Simulation summary

YNi3Si2 (Cmmm) by HSE06 → density of states within about 0.2 eV of the Fermi level 0.435 states/eV per atom
CoTi2 (I4/mmm, no. 139) by rev-vdW-DF2 → density of states within about 0.2 eV of the Fermi level 0.890 states/eV per atom, mean Fermi velocity 2.723 10⁵ m/s, spin polarisation near the Fermi level 5.38 %, largest spin moment on one atom 0.269 μB
GaMnP2O8 (C2, no. 5) by PBEsol (remark: without LO-TO splitting) → top optical phonon 1138 cm-1
PtWGe (P4/nmm, no. 129) by PBEsol → bulk modulus 164 GPa